ZnInGaO$_{4}$ (indium gallium zinc oxide) in R3m, No. 160, nitrogen replacing oxygen, Wyckoff 3a site, 3-fold coordinated by Ga, mean neighbour distance 1.91 Å by r2SCAN with HSE06 band edges (remark: not converged with the cell's size; the host's gap may be too narrow; the carriers probably lie mostly on the host's atoms; this method missed its lab check) → ε(0/+) − E$_{v}$ 0.51 eV, E$_{c}$ − ε(0/+) 2.52 eV
aqueous SiH$_{3}$-NHSiH$_{3}$ + H2O reaction (Si–N cleavage, cluster model of hydrogen-rich nitride or polysilazane), model with 3 extra explicit waters, reacting associatively in pure water by ωB97M-V/SMD//B3LYP-D4 (remark: this method missed its lab check; ωB97M-V's Si-N barriers are far below those from measured etch rates) → gas-phase electronic energy term in the Gibbs free energy barrier ΔG‡ at 25 °C 86.3 kJ mol⁻¹, continuum solvation term of the activation Gibbs energy ΔG‡ at 25 °C -25.5 kJ mol⁻¹, zero-point vibrational energy (ZPVE) contribution to the Gibbs energy of activation at 25 °C -3.8 kJ mol⁻¹, finite-temperature enthalpy correction to the Gibbs free energy barrier (without ZPVE) at 25 °C -2.3 kJ mol⁻¹, −TΔS‡ at 25 °C 44.5 kJ mol⁻¹
isolated Al adatom on Al(111) by transition-state theory on RPBE with r2SCAN+rVV10's prefactor (remark: the same calculation in r2SCAN+rVV10 missed its lab check on barriers; only a scale, as the barrier is under 3 kT) → hop frequency per pathway in the easiest direction at 25 °C 8.1e+11 s⁻¹, hop frequency per pathway in the easiest direction at 100 °C 1.1e+12 s⁻¹, hop frequency per pathway in the easiest direction at 250 °C 1.5e+12 s⁻¹, hop frequency per pathway in the easiest direction at 400 °C 1.8e+12 s⁻¹
aqueous cleavage of the Si-Br bond of Si(SiH3)3-Br (a cluster model of silicon after a halogen's etch) by water (helped by NH4⁺), associative attack at 1 molar etchant, with 3 more water molecules included explicitly by ωB97M-V/C-PCM//B3LYP-D4 (remark: this method missed its lab check; the change with temperature is unreliable) → log10 k (Eyring, per bond, k in s⁻¹, 80 °C, 1 M etchant) 5.2
electron-attachment-induced cleavage of vapor-phase SiCl$_{2}$(NiPr$_{2}$) into neutral SiCl(NiPr$_{2}$) and the atomic chlorine anion by r2SCAN-D4//ωB97X-D3(BJ) (remark: not checked against measurements) → thermochemical onset at 0 K -0.58 eV
CoAl(110) surface reaction AlH(N(CH$_{3}$)$_{2}$) → Al(N(CH$_{3}$)$_{2}$) + H (Al/Co termination, all species adsorbed) by rev-vdW-DF2 (remark: this method missed its lab check) → forward barrier E$_{a}$,fwd, referenced to the adsorbed reactant 0.03 eV
zinc blende ZnS, F$_\text{i}$ migration, path: the lowest for long-range travel, charge -1 by HSE06 (remark: not checked against measurements) → minimum eigenvalue of ΔP$_{ij}$ = P$_{ij}$(saddle) − ⟨P$_{ij}$(ground state)⟩, averaged over orientations, P being the elastic dipole tensor (positive for expansion) -4.4 eV, middle eigenvalue of ΔP = P$_{saddle}$ − ⟨P$_{ground}$ state⟩, with ⟨ ⟩ the average over orientations (positive for lattice expansion) -2.4 eV, maximum eigenvalue of the elastic dipole difference P$_{saddle}$ − ⟨P$_{gs}$⟩, with ⟨ ⟩ the average over orientations (positive = expansive) 3.8 eV
Ru(0001) with 6.0 Cl per nm² on its terrace, etch step *RuO2Cl + *Cl → RuO2Cl2(g) (the Ru is an adatom, and takes Cl from the terrace), 1.01 nm² cell by RPBE//r2SCAN+rVV10 (remark: not checked against measurements; its electronic state is in doubt) → ΔE$_{rxn}$ (to separated products) 2.24 eV, reaction energy with the products still adsorbed -0.06 eV, reaction energy of the product desorption step 2.30 eV
Al$_{3}$Sc (scandium trialuminide) in Pm$\bar{3}$m, No. 221, cobalt on the scandium sublattice at an SISF on (111), one half-crystal displaced by 1/3[$\bar{1}$$\bar{1}$2] relative to the other by r2SCAN (remark: not checked against measurements; the reference site may not be converged; the guest's magnetic state differs between sites; a lower structure may be missing) → E$_{seg}$ at the site nearest the fault plane, negative for binding -0.455 eV, Δγ per 1% of sites (dilute random solution estimate) -7.9 mJ/m²
amorphous 1:1:2 indium-gallium-zinc oxide, In atom (bonded to 5 O; 3.33 Å from the defect) at interstitial H (charge -1; as a hydroxyl; nearest metals In at 2.5 Å, In at 2.6 Å, Zn at 2.6 Å, Zn at 2.8 Å and In at 2.9 Å) by LAK on r2SCAN geometries (remark: such values missed their lab check, which had only other elements; a learned potential made the glass; metals trap two of the electrons, and in HSE06 such forms are almost never as stable as charge +1) → ¹¹⁵In quadrupole coupling C_Q (eQV_zz/h) -218 MHz
TiSi (titanium monosilicide) in Pnma, No. 62, B$_\text{i}$ migration, highest-energy TS for 3D migration, B coordination: 3 Si + 2 Ti by r2SCAN → minimum B-Si distance 1.94 Å, minimum B-Ti distance 1.99 Å, distance from B to the nearest ideal Ti lattice site 1.66 Å, B jump distance 2.81 Å
o-hafnium oxide in Pca2$_{1}$, No. 29, erbium replacing hafnium by HSE06 (remark: the host's gap may be too narrow; not checked against measurements; 4f levels left out) → ε(-/+) − E$_{v}$ 0.75 eV, E$_{c}$ − ε(-/+) 5.33 eV
α-alumina, oxygen self-interstitial, minimum-energy configuration at every charge state by HSE06 (remark: not checked against measurements) → V$_{rel}$ (q = +1, E$_{F}$ = VBM) 10.0 Å3, Ω$_{rel}$ for q = +1 with E$_{F}$ at the conduction-band minimum 18.2 Å3
wet-etch reaction in which aqueous F⁻ breaks the Si-Si bond of silicon modeled as a Si(SiH$_{3}$)$_{3}$-SiH$_{3}$ cluster, 3 more waters included explicitly, 1 mol dm⁻³ etchant, proceeds directly with no adduct by DLPNO-CCSD(T)/CBS//B3LYP-D4 plus ωB97M-V/SMD solvation (remark: this method missed its lab check) → Gibbs free energy barrier at 25 °C (largest rise from the reactants or any preceding minimum) 143.3 kJ mol⁻¹, log10 k (Eyring, per bond, k in s⁻¹, 25 °C, 1 M etchant) -12.3
otherwise clean Si$_{0.75}$Ge$_{0.25}$(001)-2×1, reaction H* + H* → H2(g) (recombinative desorption) at neighbouring atoms of two dimers in one row (Si-H and Si-H), slab model with a 2.41 nm² lateral cell by transition-state theory on r2SCAN+rVV10 (remark: this method missed its lab check on barriers; one random arrangement of the alloy) → base-10 logarithm of the barrier-crossing rate constant in s⁻¹ at 400 °C -1.2, base-10 logarithm of the barrier-crossing rate constant in s⁻¹ at 600 °C 2.1, base-10 logarithm of the barrier-crossing rate constant in s⁻¹ at 800 °C 4.2, base-10 logarithm of the barrier-crossing rate constant in s⁻¹ at 1000 °C 5.7
Pt(110)/wz-AlN(0001)/Pt(110) heterostructure under short-circuit conditions, 8 cation layers thick, fcc Pt strained to match the film, abrupt interfaces, single domain, layers numbered along the polarization direction by r2SCAN+rVV10 (remark: not checked against measurements; an electrode reconstructed) → cation ⟨q$_{Bader}$⟩ in cation layer 7 2.40 e, cation ⟨q$_{Bader}$⟩ in cation layer 8 2.35 e